r2SCAN meta-GGA gives the (001) surface plane of Pd7Se4 (space group P2_12_12, orthorhombic) a surface energy of 0.83 J/m². r2SCAN meta-GGA gives the (1-10) surface of Bi6OsO12 (space group P-1) a surface energy of 0.27 J/m². r2SCAN+rVV10 predicts that the (100) surface plane of MgZn2Se3 (space group Cmc2_1, orthorhombic) has a surface energy of 0.49 J/m². r2SCAN meta-GGA predicts that the (0001) surface plane of BaCa2MgSi2O8 (space group P-3, trigonal) has a surface energy of 1.07 J/m². r2SCAN+rVV10 predicts that the (110) surface plane of AgCdInSe3 (space group I-42d, tetragonal) has a surface energy of 0.46 J/m². r2SCAN meta-GGA gives the (131) surface plane of BaMg11Au (space group C2/m, monoclinic) a surface energy of 0.77 J/m². r2SCAN meta-GGA gives the (310) surface plane of cubic PbHfO3 (space group Pm-3m, cubic) (remark: perhaps lowered by a distortion) a surface energy of 1.02 J/m². r2SCAN meta-GGA gives the (11-20) surface plane of HgGaSbTe (space group R3m, rhombohedral) a surface energy of 0.29 J/m².